DFT results

Within HSE06-D3//r2SCAN+rVV10, atomic O adsorbed on β-Si3N4(0001) with 6.0 Cl and 6.0 NH per nm² (θ = 0.67 nm⁻²) (remark: not checked against measurements; at best metastable, as a reacted form is lower in r2SCAN+rVV10; a bond of the surface opens) is found to have a binding energy to the surface (negative if bound) of -2.07 eV and an adsorption energy relative to ½ O2 of 0.64 eV.
the third transition state in the aqueous cleavage of the Si-O bond of SiH(OH)2-OSiH3 (a cluster model of hydrogen silsesquioxane) by water (helped by H3PO4) (3 further explicit waters, etchant at 1 mol/L, associative path; at this point: Si-O breaks and H transfer) was studied in B3LYP-D4/C-PCM, where its d(Si–O) for the bond to the leaving group equals 1.936 Å and its absolute value of the imaginary frequency equals 546 cm-1.
an extra La atom in fluorosilicate glass (SiOF) with 7% F (charge 0, mean over cells' lowest sites) was studied in DFT-r2SCAN (remark: the glass is a bond-switching model), where its Bader charge of La equals 1.97 e and its net magnetic moment (spin) equals 1 μ_B.
A C atom (bonded to 3 H and N) of gaseous methylamine (MeNH2) (single molecule in vacuum) was studied in r2SCAN ΔSCF on r2SCAN+rVV10 geometries, where its C 1s core-electron binding energy (CEBE) relative to vacuum after calibration to a single measured line equals 291.61 eV, its C 1s binding energy shift relative to C bonded to 4 H in gas-phase CH4 equals 0.77 eV, its initial-state part of BE(C 1s) − BE(1s of C bonded to 4 H in CH4 gas) equals 0.96 eV and its final-state relaxation contribution to the C 1s chemical shift from carbon bonded to 4 hydrogen atoms in the free CH4 molecule equals -0.19 eV.